Computed values

[rev-vdW-DF2] reaction Ti(CH3CH(CH3)O)N* + H* → TiN* + CH3CH(CH3)OH* on N/Ti-terminated TiN(100) (remark: the saddle is only one stage's, and another may be higher; DFT didn't follow the whole path): Ti–O distance in the transition state, breaking bond = 3.58 Å, O-H separation at the saddle point for the nascent bond = 0.97 Å, magnitude of the TS imaginary frequency with the slab atoms held fixed = 85 cm⁻¹, net Bader charge of the adsorbate at the transition state = -0.19 e, ZPE(TS) − ZPE(reactant state) = 0.13 eV